InGaS₂ (indium gallium sulfide) (space group P6₃mc, no. 186), two-dimensional crystal, 3 layers thick / PBEsol+D3(BJ) / calculated minimum direct energy gap 1.080 eV